Computed values

## TaN (P-6m2), substitutional Li on the Ta site
r²SCAN results
remark: a structure wasn't relaxed in its final electronic state
QTAIM atomic charge q(Li): 0.87 e
μ(Li): 0.02 μ_B
defect relaxation volume: -2.5 Å³
nearest Li–N separation: 2.29 Å
nearest Li–Ta separation: 2.81 Å

## sphalerite ZnSe, missing Se atom next to substitutional Li on the Zn site, charge +1, atom: Li with 3 Se at 2.42 Å, part of the defect
r²SCAN results
ground-state partial charge on lithium from Bader analysis: 0.85 e

## NiSi2 (Fm-3m), Li interstitial
r²SCAN results
QTAIM atomic charge q(Li): 0.84 e
μ(Li): 0 μ_B
defect relaxation volume: 8.3 Å³
nearest Li–Si separation: 2.42 Å
nearest Li–Ni separation: 2.68 Å

## ZrSi2 (Cmcm), migration of the Li interstitial, unit cell chosen so that c < a < b
r²SCAN results
Bader charge on Li in the most stable configuration: 0.78 e
m_Li, lowest-energy state: 0 μ_B
relaxation volume in the lowest-energy state: 9.7 Å³
closest Li-Si contact in the lowest-energy structure: 2.22 Å
closest Li-Zr contact in the lowest-energy structure: 2.85 Å

## Ti2CN (I41/amd), Li migration by the vacancy mechanism, an ordered alloy, on Ti's site, paired with a vacancy of Ti
r²SCAN results
QTAIM (Bader) net atomic charge of Li at the saddle point: 0.86 e
μ(Li) at the transition state: 0 μ_B
transition-state relaxation volume: 3.1 Å³
shortest Li–N separation in the transition-state geometry: 2.03 Å
shortest Li–C separation in the transition-state geometry: 2.04 Å
shortest Li–Ti separation in the transition-state geometry: 2.45 Å

## Ta4N5 (I4/m), Li migration by the interstitial mechanism
r²SCAN results
Bader charge on Li in the most stable configuration: 0.89 e
m_Li, lowest-energy state: 0 μ_B
relaxation volume in the lowest-energy state: 1.7 Å³
closest Li-N contact in the lowest-energy structure: 2.12 Å